First-principles data

1. Al$_{4}$O$_{7}$V (Cmcm), tantalum-for-vanadium substitution (Ta$_{V}$), substituted fraction x = 1/4: mBEEF largest local spin magnetic moment μ$_{spin}$ 2.716 μ_B
2. gahnite (zinc aluminate), iridium-for-zinc substitution (Ir$_{Zn}$), substituted fraction x = 1/8: r2SCAN (remark: doubtful) largest local spin magnetic moment μ$_{spin}$ 1.766 μ_B